DFT results

| compound | space group | method | mean atomic volume [Å³/atom] |
|---|---|---|---|
| C14H10N2O | P-1, triclinic | r²SCAN+rVV10 | 9.5 |